| Compound | Space group | System | Functional | Remark | Result |
|---|---|---|---|---|---|
| amorphous In-Ga-Zn oxide (In:Ga:Zn = 3:1:1) | - | Ga atom (bonded to 6 O at 1.90 to 2.17 Å), defect-free, quenched sample 5 | HSE06 on r2SCAN geometries | such values missed their lab check; a learned potential made the glass | ⁷¹Ga quadrupole coupling constant (C_Q) 7.4 MHz |
| splitting of a free WCl₄(OH) molecule into neutral WCl₃(OH) and Cl fragments | - | - | CCSD(T)//ωB97X-D3(BJ) | not checked against measurements | dissociation energy at 0 K 3.16 eV |
| amorphous InGaZnO4 | - | reaction Zn-O + CH3OH → Zn-OCH3 + H-O of one molecule with one Zn-O bond, at one 2.01 Å bond picked as typical, with the attacked Zn bonded to 4 O, and the leaving O to 2 Zn and 2 In at angles of 107°, 118° and 127° to the bond, in the product | r2SCAN+rVV10 | a learned potential made the glass; other bonds change too; the molecule falls apart with no barrier | q_Bader(attacked Zn) 1.32 e; atoms-in-molecules (AIM) net charge of the leaving oxygen -1.30 e; net atomic charge of the molecule's O from Bader analysis -1.20 e; q_Bader(transferred H) 0.60 e |
| interstitial Si near the interface of Si4O5N2 on Si(001) | - | depth 1.6 Å in Si (interface 1), bonded to 5 Si in charge state +2 and to 4 Si in charge state -1 | TASK | one site in one model; the defect moves or rebonds away from this site; the same calculation in HSE06 missed its lab check | thermodynamic transition level ε(+1/0) relative to the Si valence band maximum 0.04 eV |
| diamond cubic Si | Fd-3m | In on Si's site next to Te on Si's site, charge 0, spin 1/2, about C3v symmetry, nucleus: Si with 3 Si at 2.33 to 2.34 Å and 1 Te at 2.61 Å, with the most spin, mean of 3 alike | r2SCAN on HSE06 geometries | the cell is far too small for this state; the isotropic part lacks core polarization | isotropic HFCC of ²⁹Si -18.2 MHz; b(²⁹Si) (A∥ = a + 2b) -9.10 MHz |
| gaseous RuO3F2 | - | name: difluorotrioxoruthenium | G0W0@ωB97X-D3(BJ)//ωB97X-D3(BJ) | not checked against measurements; spin-contaminated | binding energy of occupied level 7, counted from the highest, with levels of like energy grouped 15.2 eV; binding energy of occupied level 8, counted from the highest, with levels of like energy grouped 15.5 eV; binding energy of occupied level 9, counted from the highest, with levels of like energy grouped 18.3 eV; binding energy of occupied level 10, counted from the highest, with levels of like energy grouped 18.3 eV; binding energy of occupied level 11, counted from the highest, with levels of like energy grouped 18.7 eV; binding energy of occupied level 12, counted from the highest, with levels of like energy grouped 30.6 eV |
| W (wolfram) | No. 229 | random substitution of tungsten by iodine, concentration of 3.0 per 100 host sites | PBEsol | - | D_calc 19.3 g/cm3; volume change relative to the perfect crystal with the same number of lattice sites (uncertainty at least 0.5 percentage points) 1.0 % |
| V_O in amorphous In-La-O (In:La = 5:1 at. ratio) | - | - | HSE06 (relaxed in HSE06) | a learned potential made the glass; not checked against measurements; the RPA puts such levels lower in energy; some of its traps are shallow in r2SCAN, and may ionise in a larger cell; at some sites another trap is over 1 eV lower | σ of ε(+2/0) over sites, after any downhill hop at each charge 0.47 eV; inter-site standard deviation of the ε(+2/0) transition level, same-site charge states 0.49 eV |
| antiparallel bilayer CdCl₂ sliding from AbC AcB to AbC BaC stacking | - | atomic planes listed from the bottom, A/B/C for anions and a/b/c for cations | rev-vdW-DF2 | the same calculation in r2SCAN+rVV10 missed its lab check | width of a shear stacking boundary according to the Frenkel-Kontorova model 2.75 nm |
| BaTiO₃–BaZrO₃ perovskite superlattice with (110) orientation | - | period of 2 + 2 cation planes, relaxed to zero stress | LDA | not checked against measurements | total energy relative to the perovskite end members (0.5 BaTiO₃ + 0.5 BaZrO₃) 32.7 meV per formula unit |
| diffusion of the interstitial O along the (103)[010] symmetric tilt grain boundary in C11b MoSi2 | - | - | PBEsol | not checked against measurements | E_segr vs the same defect in bulk MoSi₂ (<0 = bound) -1.09 eV |
| N on O's site near the interface of Al2O3 on GaN(0001) | - | 2.7 Å into the amorphous Al2O3 from interface 1, the Ga face, (0001), of GaN against Al2O3, at a site bonded to 3 Al, Fermi level at the VBM of GaN, against N2 molecules and O2 molecules | HSE06 | one site in one model; includes a wider rearrangement of the stack; not converged with the cell's size; not checked against measurements | E^f (q = +1) 4.65 eV |
| zinc-blende gallium monophosphide | - | interstitial H atom next to a Cd substitutional on Ga, charge -1, spin 1/2, about C3v symmetry, nucleus: P with 3 Ga at 2.32 to 2.33 Å and 1 Cd at 2.50 Å, 5.6 Å from the atom with the most spin, mean of 3 alike | PBEsol on HSE06 geometries | this charge is never the stable one; the isotropic part lacks core polarization; in a test radical the isotropic part was over 25% off the all-electron value | isotropic ³¹P hyperfine coupling constant 41.7 MHz; b(³¹P) (A∥ = a + 2b) 4.57 MHz |
| gaseous MoO(acac) | - | name: (acetylacetonato)oxomolybdenum | binary-encounter-Bethe (BEB) theory on G0W0 levels//ωB97X-D3(BJ) | not checked against measurements; a ground state's spin is unsure | total ionization cross section at an incident electron energy of 50 eV 22.0 Å²; total ionization cross section at an incident electron energy of 70 eV 23.4 Å²; total ionization cross section at an incident electron energy of 100 eV 23.1 Å²; total ionization cross section at an incident electron energy of 200 eV 18.8 Å²; total ionization cross section at an incident electron energy of 500 eV 11.3 Å²; total ionization cross section at an incident electron energy of 1000 eV 6.88 Å² |
| the reaction Cu(acac)* → Cu* + acac* on Al/Cu-terminated η2-CuAl(001) (axes b < c < a) | - | acac: acetylacetonate | harmonic transition-state theory on RPBE//rev-vdW-DF2 | - | 200 °C forward rate constant, log10(k/s⁻¹) 12.6; 300 °C forward rate constant, log10(k/s⁻¹) 13.0; 400 °C forward rate constant, log10(k/s⁻¹) 13.1; common logarithm of the rate constant of the back reaction in s⁻¹ per site, at 300 °C and unit coverages 8.2 |
| reaction Mo(PhEt)2* → Mo(PhEt)* + PhEt* on Mo(110) precovered with 0.6 PhEt per nm² | - | 1.75 nm² cell, PhEt: ethylbenzene | r2SCAN+rVV10//rev-vdW-DF2 | the same calculation in rev-vdW-DF2 missed its lab check on clean surfaces' barriers; the path may rise further; only an estimate, as no saddle converged | activation barrier relative to the adsorbed reactant 0.96 eV |
| Al(111) (clean surface) | - | Si atom (bonded to 3 Cl and Si) of intact adsorbed Si2Cl6, coverage 0.91 × 10¹⁴ cm⁻² | r2SCAN ΔSCF on r2SCAN+rVV10 geometries | its lab check passed, but had no case like this; partly dissociated, with a bond stretched by over 18%; at best metastable, as a reacted form is lower | EB(Si 2p3/2) (EF = 0, calibrated to one experimental line) 102.43 eV |
| surface reaction SiCl₂CH₃_ads → CH₃_ads + SiCl₂_ads at the Si/Ti-terminated (0001) surface of Ti₅Si₃ | - | - | r2SCAN+rVV10//rev-vdW-DF2 | not checked against measurements; run without spin, with rev-vdW-DF2's change with spin added; the program warned about an electronic state | ΔE of reaction with adsorbates at infinite separation -0.47 eV |
| rhombohedral perovskite lanthanum aluminum oxide | - | N substitutional on O next to a Mg substitutional on Al, charge +4, C1 symmetry, local vibrational mode: the 2nd highest of 4 found about its light atoms, mainly a stretch of O-N | HSE06 at r2SCAN's lattice | its lab check passed, but had no case like this | harmonic wavenumber 1340 1/cm |
| ordered Hf₀.₅Zr₀.₅O₂ | No. 7 | vacant Hf site, spin state with total moment 1 μB for defect charge -1 and 0 μB for defect charge -2 | DD-r2SCAN | - | total mass-weighted distortion ΔQ (-1/-2) 2.77 amu^½ Å; maximum displacement of any atom between the q = -1 and q = -2 geometries 0.26 Å |
| polar orthorhombic (Pca21) Hf0.5Zr0.5O2 with Sc on 6.25% of the cation sites and P on 6.25% of the cation sites | - | stress-free, one quasi-random Hf14Zr14Sc2P2O64 cell | LDA | not checked against measurements; uncertain, as one strain is very soft | B_VRH 210 GPa; arithmetic mean of the Voigt and Reuss shear moduli 95 GPa |
| β-trisilicon tetranitride | No. 176 | C substitutional on Si, spin state with total moment 0 μB for defect charge 0 and 1 μB for defect charge -1 | HSE06 + one-dimensional multiphonon theory | one charge is never the lowest (negative U); the carrier changes its orbital on the way; from an extrapolated curve; such values missed their lab check badly, and real capture can be far faster | σn(T = 300 K) for direct multiphonon capture of an electron at a defect of charge 0 8.8e-16 cm²; σn(T = 150 K) for direct multiphonon capture of an electron at a defect of charge 0 6.7e-16 cm²; σn(T = 450 K) for direct multiphonon capture of an electron at a defect of charge 0 1.3e-15 cm²; electron trapping coefficient at 300 K via direct multiphonon emission, trap charge state 0 prior to capture 1.2e-08 cm³/s; Ea of the electron capture cross section around 300 K, defect initially in charge state 0 0.02 eV |
| reaction Co(iPr-dad)2* → Co(CH3CH(CH3)NCHCNCH(CH3)CH3)(iPr-dad)* + H* on Co/Si-terminated CoSi(100) precovered with 1.9 N(CH3)2 per nm² | - | 1.56 nm² cell, iPr-dad: 1,4-diisopropyl-1,4-diazabutadiene | harmonic transition-state theory on r2SCAN+rVV10//rev-vdW-DF2 | the same calculation in rev-vdW-DF2 missed its lab check on clean surfaces' barriers; the energy of spin polarization is rev-vdW-DF2's; any barrier to entering the layer is left out; the slab's lower magnetic state isn't used; may be too fast, as any rise to the separated fragments isn't counted | log10 of the reactive uptake coefficient at 300 °C, excluding site blocking by the layer -2.0 |
| hydroxylated monoclinic ZrO₂(001) with 7.5×10¹⁴ bridging OH/cm², after adsorbing 1.9×10¹⁴ HF/cm² | - | removal of one surface atom as H2O(g), simulation cell with a 1.07 nm² cross-section parallel to the surface | rev-vdW-DF2//r2SCAN+rVV10 | not checked against measurements; an upper bound | E_rem, lowest value among the sites found, any ligands sourced from the surface 1.09 eV |
| near-interfacial oxygen vacancy in the HfSiO₄/Si(001) system | - | 7.1 Å into the amorphous HfSiO4 from interface 1, the upper (001) face of Si against HfSiO4, total charge +1, reaction: H in the O vacancy → the vacancy + H on a nearby anion | r2SCAN + transition-state theory with a kT/h prefactor | one path at one site in one model; the products have a lower arrangement; not checked against measurements | log10 of the reverse-reaction rate per second with zero-point vibrational energy correction, 125 °C 10.6; log10 of the reverse-reaction rate per second with zero-point vibrational energy correction, 400 °C 11.8 |
| a-InGaO (In:Ga = 1:2) | - | Ga atom (bonded to 5 O; 2.81 Å from the defect) at an O vacancy holding two H (charge 0; as two H on metals; the missing O was bonded to 1 In and 2 Ga; nearest metals Ga at 2.0 Å, Ga at 2.2 Å, In at 2.3 Å, Ga at 2.8 Å and Ga at 3.5 Å) | HSE06 on r2SCAN geometries | such values missed their lab check; a learned potential made the glass | ⁷¹Ga quadrupole coupling constant (C_Q) 11.0 MHz |
| individual Pb atom on a free-standing 1H-MoSe₂ membrane with a hole of one Mo atom and the six Se atoms bonded to it | - | - | HSE06+rVV10 on r2SCAN+rVV10 geometries | the same calculation in r2SCAN+rVV10 missed its lab check; the empty opening is metastable | energy at the most stable site relative to an adatom on the pristine sheet -5.24 eV |
| zincite (zinc monoxide) | - | Ag substitutional on Zn, charge state -1 | r2SCAN | - | d(Ag–O) to the closest O atom 2.28 Å; Ag–O distance (2nd to 4th nearest O atoms) 2.30 Å |
| aminated monoclinic HfO2(001), with 3.8 bridging NH2 and 3.8 bridging OH per nm² | - | C atom (bonded to 3 H and C; C-C 1.50 Å) of intact adsorbed acetylacetone (enol), coverage 0.95 per nm² | PBEsol ΔSCF on r2SCAN+rVV10 geometries | its lab check passed, but had no case like this; the surface is metastable, as it has a lower form; at best metastable, as a reacted form is lower | C 1s binding energy (referenced to the vacuum level of the adsorbate-free surface, calibrated to one measured line) 290.17 eV |
| normal Si–Si bond carrying 2 additional Cl atoms close to the interface of Si(001) with nitrided SiO₂ | - | 1.2 Å from interface 1 on the Si side | TASK | one site in one model; the passivant doesn't stay bonded at the defect; the defect moves or rebonds away from this site; the same calculation in HSE06 missed its lab check | thermodynamic transition level ε(0/-2) relative to the Si valence band maximum 0.75 eV |
| H₂ dissociation (H₂* → 2 H*) on Ir(111) with 2.9 preadsorbed PF₃ per nm² | - | 1.03 nm² of surface per periodic cell | rev-vdW-DF2 | a stray imaginary mode, so a lower structure may lie near; the saddle is mainly another motion than the bond's breaking | H–H distance at the transition state (breaking bond) 0.77 Å; transition-state imaginary-mode wavenumber with immobile slab atoms, sign dropped 285 1/cm; net Bader charge of the adsorbate at the transition state 0.02 e; change in forward activation energy on including zero-point energy 0.00 eV |
| GaF₃ bulk | R-3c | etch reaction GaF3(s) + 3 Hacnac(g) → Ga(acnac)3(g) + 3 HF(g) (acnac = 4-iminopent-2-en-2-olate) | ωB97M-V//r2SCAN+rVV10 | only r2SCAN+rVV10 has a lab check's verdict | ΔE_rxn per atom removed (overall reaction) 1.89 eV |